Task: estimate the hybrid DFT (HSE06) result for Hg₂TaV₂S₆ [P-1].
Answer: calculated band gap 0.00 eV

Task: estimate the hybrid DFT (HSE06) result for HfVTe4 [C2/m].
Answer: calculated band gap 0.00 eV

Task: estimate the r²SCAN+rVV10 result for La4PtTe2Se [P2/m].
Answer: calculated band gap 0.00 eV

Task: estimate the DFT (r2SCAN) result for Zr₆NbPd₅ [Immm].
Answer: calculated band gap 0.00 eV

Task: estimate the DFT (r2SCAN) result for Fe₂CoNi₅ [Pbam].
Answer: calculated band gap 0.00 eV

Q: What does hybrid DFT (HSE06) give for LiUI₄Cl₂ [C2]?
A: The calculated band gap is 1.73 eV.

Q: What does hybrid DFT (HSE06) give for Bi₃Te₂Cl₁₀ [P-1]?
A: The calculated band gap is 1.74 eV.

Task: estimate the DFT (r2SCAN) result for TaRu3Si2 [P4/mmm].
Answer: calculated band gap 0.00 eV

Task: estimate the r²SCAN+rVV10 result for Cs₄(SH)₂Se [I4/mmm].
Answer: calculated band gap 2.22 eV

Task: estimate the hybrid DFT (HSE06) result for Rb₄AmO₄ [C2/m].
Answer: calculated band gap 0.00 eV

Q: What does hybrid DFT (HSE06) give for Cs2TcI6 [Fm-3m]?
A: The calculated band gap is 1.80 eV.

Q: What does DFT (r2SCAN) give for Ce₂AuP₃ [Pnma]?
A: The calculated band gap is 0.00 eV.

Q: What does DFT (r2SCAN) give for Sc₅CoIn₂ [Pbam]?
A: The calculated band gap is 0.00 eV.

Task: estimate the r²SCAN+U result for Ba4FePu3O12 [P-1].
Answer: calculated band gap 1.06 eV

Q: What does hybrid DFT (HSE06) give for HgGe₂S₄ [I4/m]?
A: The calculated band gap is 2.04 eV.

Q: What does hybrid DFT (HSE06) give for CeHf₇O₁₆ [P-1]?
A: The calculated band gap is 3.83 eV.